First-principles data

| Formula | Space group | System | Method | Remark | Result | experimental value |
|---|---|---|---|---|---|---|
| hafnium zirconium tin telluride Hf$_2$ZrSn$_2$Te$_{10}$ | No. 164 | - | rev-vdW-DF2 | - | formation energy -0.53 eV/atom | - |
| AlB2-type CrB$_2$ | - | - | PBEsol | - | longitudinal speed of sound in a polycrystal 8.972 km/s; transverse speed of sound in a polycrystal 5.056 km/s; elastic Debye temperature 859.8 K | Debye temperature = 545 K (calorimetric, low-temperature specific heat) |
| zirconium phosphide ZrP$_{12}$ | No. 225 | - | HSE06 | - | formation energy 0.87 eV/atom | - |
| gold oxide Au$_2$O | No. 74 | - | r2SCAN | doubtful | mean distance to the nearest neighbour 2.091 Å; lattice constant a 7.437 Å; lattice constant b 8.611 Å; lattice constant c 3.275 Å; mean distance from the Au site to its 2 nearest neighbours 2.107 Å | - |
| Hf$_4$CO | No. 65 | - | MACE-MPA-0 (machine-learned potential) | - | energy relative to the I41md order -7.281 meV/atom | - |
| SrNbPO$_2$ | No. 123 | - | MS-PBEl | - | formation energy -1.88 eV/atom | - |
| tin lead selenide SnPb$_2$Se$_3$ | No. 164 | - | PBEsol | - | volume 27.7 Å³/atom | - |
| barium lanthanum tantalum oxide Ba$_2$LaTaO$_6$ | No. 148 | (11-20) plane strained biaxially by -1% | PBEsol | doubtful: the cells may differ in a second way, such as a distortion that only some of them made, so their differences needn't come from the stated change | calculated smallest direct gap 3.719 eV | - |